YbPdSn in P-62m, (0001) surface, ending in Yb3Pd over Pd2Sn3 / r²SCAN / workfunction 2.99 eV
Sb4Se3S3 in P21/m, (10-1) surface, ending in Se over Se / r2SCAN+rVV10 / position of filled surface states above the valence band edge 0.12 eV / mean in-plane tensile surface stress 0.2 N/m
Ca4 N2 Pd1 in Cmcm, No. 63, substitutional oxygen on the nitrogen site (O<sub>N</sub>), under the most favorable growth conditions for the defect / r2SCAN with HSE06 band edges (remark: further charges may be stable) / formation energy with the Fermi level at midgap 0.06 eV
stannite Cu2CdSnSe4 in I-42m, Cu on Sn's site / r2SCAN with HSE06 band edges (remark: further charges may be stable) / number of unpaired spins in charge state -1 2
Ge1 N4 Sn1 Zn2 in Pmn2<sub>1</sub>, No. 31, (010) surface plane, outermost layer Zn<sub>2</sub>N<sub>2</sub>, subsurface SnGeN / r²SCAN / mean in-plane tensile surface stress -0.6 N/m
Na3As in P63/mmc, Pr on Na's site, site 4f at 1/3 2/3 0.58, in the growth that favours it most / r2SCAN with HSE06 band edges (remark: further charges may be stable) / formation energy (charge +2, Fermi level at VBM) -1.08 eV / formation energy (charge +1, Fermi level at VBM) -0.38 eV / formation energy (charge 0, Fermi level at VBM) 0.36 eV
MoSeS in P-3m1, Se vacancy / r2SCAN+rVV10 with HSE06 band edges / ZPL for capture of a valence-band hole (initial charge state -1) 0.81 eV / relaxation energy for hole capture in charge state -1 0.08 eV / emission maximum assuming radiative hole capture by a center of charge -1 0.73 eV / free-to-bound emission linewidth at 300 K (hole capture in charge state -1) 0.15 eV
Nb3 O24 Sc11 in P1, No. 1, substitutional titanium on the niobium site (Ti<sub>Nb</sub>), 1a position with (x, y, z) = (0.1, 0.58, 0.29) / r2SCAN with HSE06 band edges (remark: further charges may be stable) / (2+/+) level relative to the valence band maximum 0.82 eV / (2+/+) level's depth below the conduction band minimum 3.98 eV / (+/-) level relative to the valence band maximum 0.89 eV / (+/-) level's depth below the conduction band minimum 3.91 eV
Ba2CaC6O6N6 in R-3, neutral N vacancy, N-rich / r²SCAN / formation energy E<sub>f</sub> 2.21 eV
rubidium cadmium chloride (RbCdCl<sub>3</sub>) in Pnma, No. 62, antisite cadmium on the rubidium sublattice (Cd<sub>Rb</sub>) / r2SCAN+rVV10 with HSE06 band edges / free-to-bound emission linewidth at 300 K (hole capture in charge state 0) 0.61 eV
Hf3 O8 Ti1 in I-42m, No. 121, substitutional fluorine on the oxygen site (F<sub>O</sub>), Wyckoff position 8i (0.21, 0.21, 0.16), at the chemical potential limit that most favours the defect / r2SCAN with HSE06 band edges (remark: further charges may be stable) / formation energy (charge +1, Fermi level at VBM) -3.52 eV
wurtzite AlN in P63mc, Ag on Al's site / r2SCAN with HSE06 band edges / number of unpaired spins in charge state +1 3 / number of unpaired spins in charge state 0 2 / number of unpaired spins in charge state -1 1 / number of unpaired spins in charge state -2 0.00
aluminum arsenide (AlAs), diffusion of arsenic-site sulfur via arsenic vacancies, zinc-blende, 2+ charge state / RPA+ on HSE06's orbitals (remark: The guest and the vacancy have formal charges of one sign, so they may repel, and be kept together only by the definition; this method missed its lab check) / ΔE<sub>m</sub> for three-dimensional migration 2.44 eV
Al2 H4 O9 Si2 in Cc, No. 9, (010) surface plane, outermost layer SiO (out of AlSiO<sub>2</sub>H), subsurface O, O, H, AlOH (out of AlSiO<sub>2</sub>H) and SiO<sub>2</sub>, from the bulk band edges / r2SCAN+rVV10 / conduction band minimum below the vacuum level 2.47 eV
LiBa3Ru2O9 in Cmcm, (001) surface, ending in BaO3 over Ru, from the bulk band edges / r²SCAN / conduction band minimum below the vacuum level 4.36 eV
monoclinic hafnia in P2<sub>1</sub>/c, No. 14, substitutional aluminum on the hafnium site complexed with substitutional barium on the hafnium site (Al<sub>Hf</sub>–Ba<sub>Hf</sub>) / r²SCAN / pairing energy for (Al<sub>Hf</sub>-Ba<sub>Hf</sub>)<sup>3-</sup> from Al<sub>Hf</sub><sup>-</sup> + Ba<sub>Hf</sub><sup>2-</sup> (isolated defects minus complex) 0.60 eV